Simulation summary

Formula & Case & Method & Remark & Energy relative to the wurtzite phase [meV per formula unit] \\
\hline
zinc blende GaN with P on 2.08% of the anion sites & stress-free, Ga48PN47 cell & PBEsol & not checked against measurements & 9.4 \\